{"compound": "monoclinic MnCdSe2", "space_group": "Cm", "system": "(001) biaxial strain, ε = -1.6%", "method": "DFT (PBEsol)", "maximum site-projected spin moment [Bohr magnetons]": 4.114, "E_strain [meV atom⁻¹]": 3.283, "average in-plane stress (tensile positive) [GPa]": -1.252}
{"compound": "triclinic FeAuFBr3", "space_group": "P1", "method": "rev-vdW-DF2", "maximum site-projected spin moment [Bohr magnetons]": 3.679}
{"compound": "RuF2I2", "space_group": "Cmmm", "method": "HSE06 hybrid DFT", "remark": "doubtful: the result may have an error that comes from the set-up or the analysis", "maximum site-projected spin moment [Bohr magnetons]": 1.331}
{"compound": "monoclinic C14H24N2NiO15P4", "space_group": "C2/c", "system": "at 2 gigapascals", "method": "rVV10", "maximum site-projected spin moment [Bohr magnetons]": 1.587}